Simulation summary

1. GdNi<sub>2</sub>P<sub>2</sub>(102) in I4/mmm: r2SCAN work function 4.18 eV
2. KCu<sub>4</sub>S<sub>3</sub>(102) in P4/mmm: r2SCAN work function 4.65 eV
3. Cu<sub>2</sub>SnSeS<sub>2</sub>(010) in Cmc2<sub>1</sub>: r2SCAN+rVV10 work function 5.20 eV
4. Fe5Co4Ge in R-3m, (0001) surface: r2SCAN work function 4.73 eV
5. Ni<sub>2</sub>GeP(011) in Pbcm, ISPIN = 1: r2SCAN work function 4.97 eV
6. Ti<sub>6</sub>IrGa(210) in Pm-3: r2SCAN work function 3.95 eV
7. FeCo<sub>3</sub>Ge(001) in Cmcm: r2SCAN work function 4.69 eV
8. Mn<sub>2</sub>AlSi(312) in I4/mmm: r2SCAN work function 4.39 eV
9. Fe<sub>8</sub>Co<sub>2</sub>Cu(101) in C2/m: r2SCAN work function 3.96 eV
10. SrAu<sub>3</sub>Ga<sub>4</sub>(211) in P4/mmm: r2SCAN work function 3.63 eV
11. RaPd<sub>3</sub>P<sub>2</sub>(201) in C2/m: r2SCAN work function 3.19 eV
12. ScGeTe<sub>4</sub>(010) in Cmc2<sub>1</sub>: r2SCAN work function 5.10 eV
13. LiAu<sub>2</sub>Cd(110) in I-4m2: r2SCAN work function 3.92 eV
14. Ti2C in Fd-3m, (111) surface: r2SCAN work function 4.59 eV
15. Sc<sub>4</sub>HfN<sub>4</sub>(0001) in R-3m: r2SCAN work function 4.52 eV